- Ir-Rh-Al compound IrRh2Al4 (Cmmm): OFR2 density of states within about 0.4 eV of the Fermi energy 0.363 states/eV per atom
- Ti3IrO (titanium iridium oxide) (I4/mcm): r2SCAN+D3(BJ)-ATM density of states within about 0.4 eV of the Fermi energy 0.713 states/eV per atom
- TaNb2Ge2 (tantalum niobium germanide) (P4/mbm), indium replacing germanium (InGe), 1-in-12 replacement: r²SCAN density of states within about 0.4 eV of the Fermi energy 0.490 states/eV per atom
- RuNi3Si8 (ruthenium nickel silicide) (Fmmm), neutral nickel self-interstitial (Ni_i), supercell of 24 atoms: MS-PBEl density of states within about 0.4 eV of the Fermi energy 0.221 states/eV per atom
- Nb4N5 (I4/m), B substituting for N (4-fold site), 1 in 20: GGA-PBEsol density of states within about 0.4 eV of the Fermi energy 0.266 states/eV per atom
- Mn-Ir-Pt compound MnIrPt2 (P4/mmm), nickel replacing iridium (NiIr), 1-in-8 replacement: HSE06 density of states within about 0.4 eV of the Fermi energy 0.540 states/eV per atom, spin polarisation in the vicinity of the Fermi level -1.45 %, total magnetization of the cell 1.802 μ_B, maximum spin magnetic moment on a single atom 4.309 μ_B
- TbB12 (Fm-3m): GGA-PBEsol density of states within about 0.4 eV of the Fermi energy 0.384 states/eV per atom, maximum spin magnetic moment on a single atom 5.897 μ_B
- Ge10Si5C (P1), neutral vacancy on the germanium sublattice (VGe) (site 5 of 10), supercell of 32 atoms: HSEsol density of states within about 0.4 eV of the Fermi energy 0.121 states/eV per atom